First-principles data

compound & space group & functional & remark & average Fermi velocity [10⁵ m/s] \\
\hline
PdAu & No. 166 & PBEsol & - & 5.069 \\
NbRuMo2 & No. 225 & r2SCAN & doubtful & 3.349 \\